Crystal & Space group & Functional & Harmonic mean of the directional hole effective masses [m₀] \\
\hline
monoclinic S3 Te1 Zr2 & No. 5 & r²SCAN & 1.310 \\